Calculated properties

ordered Ta$_{0.5}$Nb$_{0.5}$C (110) surface [P4/mmm], 8.9 Å thick by DFT (LDA) (remark: doubtful) → DOS within ~0.2 eV of E$_F$ 0.421 states/eV per atom
PtGe$_2$ (100) surface [Pnnm], 11.7 Å thick by DFT-PBE → DOS within ~0.2 eV of E$_F$ 0.501 states/eV per atom
ScNbSi$_4$ (010) surface [Amm2], 7.3 Å thick by DFT-PBE → DOS within ~0.2 eV of E$_F$ 0.648 states/eV per atom
h-GaTe by PBEsol+D3(BJ) (remark: doubtful) → DOS within ~0.2 eV of E$_F$ 0.019 states/eV per atom
NaMoO$_2$ (11$\bar{2}$0) surface [R$\bar{3}$m], 4.2 Å thick by DFT (LDA) → DOS within ~0.2 eV of E$_F$ 0.572 states/eV per atom
D022 ZrAl$_3$ (100) surface, 5.9 Å thick by DFT (r2SCAN) → DOS within ~0.2 eV of E$_F$ 0.625 states/eV per atom
InSn (100) surface [C2/m], 10.8 Å thick by revPBE → DOS within ~0.2 eV of E$_F$ 0.488 states/eV per atom
BaSr, (010) film, about 13 Å thick ({110} on the underlying cubic axes), with Ca for the outermost Ba by DFT-PBE → DOS within ~0.2 eV of E$_F$ 1.216 states/eV per atom
ordered Ga$_{0.2}$Al$_{0.8}$, slab model of the (001) surface, ~12 Å thick ({311} of the parent cubic lattice), outermost Al replaced by In by DFT-PBEsol (remark: doubtful) → DOS within ~0.2 eV of E$_F$ 0.344 states/eV per atom
orthorhombic NiGe by RPBE → DOS within ~0.2 eV of E$_F$ 0.300 states/eV per atom
body-centered cubic Au by revPBE → DOS within ~0.2 eV of E$_F$ 0.287 states/eV per atom, avg. Fermi velocity v$_F$ 14.04 10⁵ m/s
MoN (110) surface [I4/mmm], 8.0 Å thick by DFT-PBEsol → DOS within ~0.2 eV of E$_F$ 0.510 states/eV per atom